Simulation summary

We ran r2SCAN ΔSCF on r2SCAN+rVV10 geometries on an F atom (in CHF2; bonded to C; one of 2 alike) of reacted CF2 (turned into CHF2 (with H from the slab, on Si)) on H-capped Si(110) with H bonded 1:1 to the top-layer Si atoms (surface coverage 0.80 nm⁻²) (remark: other products may be lower) and found that its core-level F 1s binding energy (from the vacuum level of the adsorbate-free surface, calibrated to one measured line) is 691.15 eV.

When an F atom (in C4F5; bonded to C; F-C 1.30 Å) of reacted hexafluorobutadiene (split into C5H3F5 (with CH3 from the slab, with no bond to the surface) and F (on Si)) on a-SiO2 with CH3 bonded to surface Si at 4.1 groups/nm² (surface coverage 0.69 nm⁻²) is calculated with HSE06 ΔSCF on r2SCAN+rVV10 geometries (remark: its lab check passed, but had no case like this; one small patch, and a learned potential made the glass; other products may be lower), the core-level F 1s binding energy (from the vacuum level of the adsorbate-free surface, calibrated to one measured line) is 693.65 eV.